Simulation summary

Crystal	Space group	System	Theory	Remark	max. stable charge state q [e]	Lowest stable charge state q [e]
Zn7MgSe8	F-43m	C substituting for Mg (C_Mg), an ordered alloy	HSE	a further charge may be stable	2	0.00